DFT results

r²SCAN + transition-state theory with a kT/h prefactor gives unsaturated Si bond on an Si atom bonded to one Ge, one O and one Si near the interface of HfO2/SiO2 on Si0.75Ge0.25(001) with the in-plane lattice constant of Si (0.6 Å into the Si0.75Ge0.25 from interface 1, the upper (001) face of Si0.75Ge0.25 against SiO2, total charge -1, reaction: Si-H → H in one of that atom's back bonds) (remark: one path at one site in one model; a carrier stays in the bands, so the reacting atoms have another charge; the same calculation in HSE06 missed its lab check) an order of magnitude, log10(k/s⁻¹), of the forward rate with zero-point vibrational energy correction at 125 °C of -13.8 and an order of magnitude, log10(k/s⁻¹), of the forward rate with zero-point vibrational energy correction at 400 °C of -2.6.
HSE06 + transition-state theory with a kT/h prefactor predicts that a Ga dangling bond (backed by three N) near the interface of SiO2 on the polar faces of GaN (0.7 Å into the GaN from interface 1, the Ga face, (0001), of GaN against SiO2, total charge 0, reaction: among the atoms of Ga• + HCl, a step that breaks O-H and forms Ga-Cl) (remark: one path at one site in one model; a more direct path may be much lower; an end point may not be fully relaxed; not checked against measurements) has an order of magnitude, log10(k/s⁻¹), of the forward rate with zero-point vibrational energy correction at 125 °C of 2.7 and an order of magnitude, log10(k/s⁻¹), of the forward rate with zero-point vibrational energy correction at 400 °C of 7.1.
r²SCAN + transition-state theory with a kT/h prefactor gives oxygen vacancy (V_O) close to the interface between amorphous SiO2 and amorphous InGaZnO4 (6.4 Å into the amorphous InGaZnO4 from interface 1, total charge +1, reaction: H in the O vacancy → the vacancy + H on a nearby anion) (remark: one path at one site in one model; not checked against measurements) an order of magnitude, log10(k/s⁻¹), of the forward rate with zero-point vibrational energy correction at 125 °C of -0.2, an order of magnitude, log10(k/s⁻¹), of the forward rate with zero-point vibrational energy correction at 400 °C of 5.4, a log10 k_−1 (k_−1 in s⁻¹, reverse step, ZPE-corrected) at 125 °C of 3.6 and a log10 k_−1 (k_−1 in s⁻¹, reverse step, ZPE-corrected) at 400 °C of 7.6.
r²SCAN+rVV10 + transition-state theory with a kT/h prefactor predicts that a Si dangling bond (backed by two Si and one Ge, a model of the Pb1 centre) near the interface of SiO2 on Si0.5Ge0.5(001) strained to Si (1.0 Å into the Si0.5Ge0.5 from interface 1, total charge 0, reaction: Si• + H2 → Si-H + H) (remark: one path at one site in one model; the same calculation in HSE06 missed its lab check) has an order of magnitude, log10(k/s⁻¹), of the forward rate with zero-point vibrational energy correction at 125 °C of -0.9 and an order of magnitude, log10(k/s⁻¹), of the forward rate with zero-point vibrational energy correction at 400 °C of 5.0.
r²SCAN + transition-state theory with a kT/h prefactor predicts that a regular Al-O bond near the interface of Al2O3 on GaN(0001) (1.6 Å into the amorphous Al2O3 from interface 1, the Ga face, (0001), of GaN against Al2O3, total charge 0, reaction: Al-O + H2O → Al-OH + H-O) (remark: one path at one site in one model; the bonds that change differ from those named; a higher saddle may be missing; more than one step, with one saddle converged; not checked against measurements) has an order of magnitude, log10(k/s⁻¹), of the forward rate with zero-point vibrational energy correction at 125 °C of -0.2, an order of magnitude, log10(k/s⁻¹), of the forward rate with zero-point vibrational energy correction at 400 °C of 5.4, a log10 k_−1 (k_−1 in s⁻¹, reverse step, ZPE-corrected) at 125 °C of 6.0 and a log10 k_−1 (k_−1 in s⁻¹, reverse step, ZPE-corrected) at 400 °C of 9.1.
HISS + transition-state theory with a kT/h prefactor predicts that a regular O atom near the interface of amorphous HfO2 on amorphous InGaZnO4 (0.0 Å into the amorphous HfO2 from interface 1, total charge +1, reaction: O-H → H on another O, sought towards the channel's middle) (remark: one path at one site in one model; may include a change elsewhere in the stack; not checked against measurements) has an order of magnitude, log10(k/s⁻¹), of the forward rate with zero-point vibrational energy correction at 125 °C of 8.8, an order of magnitude, log10(k/s⁻¹), of the forward rate with zero-point vibrational energy correction at 400 °C of 10.7, a log10 k_−1 (k_−1 in s⁻¹, reverse step, ZPE-corrected) at 125 °C of 10.1 and a log10 k_−1 (k_−1 in s⁻¹, reverse step, ZPE-corrected) at 400 °C of 11.5.
r²SCAN + transition-state theory with a kT/h prefactor gives an N DB with two Si back bonds near the Si3N4/(001) Si interface (0.5 Å into the amorphous Si3N4 from interface 2, total charge 0, reaction: N• + H2 → N-H + H) (remark: one path at one site in one model; the released atom ends up bonded, not free; a carrier stays in the bands, so the reacting atoms have another charge; not checked against measurements) an order of magnitude, log10(k/s⁻¹), of the forward rate with zero-point vibrational energy correction at 125 °C of 10.7, an order of magnitude, log10(k/s⁻¹), of the forward rate with zero-point vibrational energy correction at 400 °C of 11.9, a log10 k_−1 (k_−1 in s⁻¹, reverse step, ZPE-corrected) at 125 °C of -5.8 and a log10 k_−1 (k_−1 in s⁻¹, reverse step, ZPE-corrected) at 400 °C of 2.1.
HSE06 + transition-state theory with a kT/h prefactor gives an O vacancy in the near-interface region of SiO2 on polar-face 4H-SiC (3.1 Å into the amorphous SiO2 from interface 1, the Si face, (0001), of 4H-SiC against SiO2, total charge 0, reaction: Si-Si + H2O → Si-OH + H-Si) (remark: one path at one site in one model; a route with other bond changes is lower; not checked against measurements) an order of magnitude, log10(k/s⁻¹), of the forward rate with zero-point vibrational energy correction at 125 °C of -25.4, an order of magnitude, log10(k/s⁻¹), of the forward rate with zero-point vibrational energy correction at 400 °C of -9.5, a log10 k_−1 (k_−1 in s⁻¹, reverse step, ZPE-corrected) at 125 °C of -36.3 and a log10 k_−1 (k_−1 in s⁻¹, reverse step, ZPE-corrected) at 400 °C of -16.0.